DFT results

[r2SCAN on r2SCAN+rVV10 geometries] (101)-oriented α-cristobalite SiO₂ with a single-silanol surface concentration of 4.9 × 10¹⁴ cm⁻², C atom (in C2H7NOSb; bonded to 3 H and N; C-N 1.46 Å) of the adsorbed product of the step O-Sb(NMe2)2* + H2O → O-Sb(NMe2)(OH)* + HNMe2 (earlier: Sb(NMe2)3 binds at O-H and loses NMe2 as HNMe2), areal coverage of 0.61 per square nanometer (remark: the product may have lower forms): Bader charge of C (ground state) = 0.30 e
[r2SCAN] 4H-CSi, interstitial O atom neighboring a Ga atom occupying a Si lattice site, 4H polytype, charge +1, on the Si site with 4 C at 1.88 to 1.89 Å and the C site with 4 Si at 1.88 to 1.90 Å, atom: C with 1 O at 1.31 Å and 2 Si at 1.84 Å, 1.3 Å from the defect: Bader charge of C (ground state) = -0.51 e
[r2SCAN on r2SCAN+rVV10 geometries] adsorbate-free Cu (110) facet, C atom (in C2H6Al; bonded to 3 H and Al, and to Cu of the surface) of the adsorbed product of the step AlMe3 → AlMe2* + Me*, areal coverage of 0.93 per square nanometer (remark: the product may have lower forms): Bader charge of C (ground state) = -0.73 e, Bader charge of C (with the core hole, counting its charge) = -1.33 e, adsorbate's gain of Bader electrons with the core hole (which overstates the charge transfer) = 0.62